tin telluride (SnTe) in Pnma, [010], [001] shear strain component = +1.8% by HSE -> calculated E_g 0.5 eV; vs expt.: unstrained SnTe (phase not stated): band gap = 0.3 eV (4 K, approximate)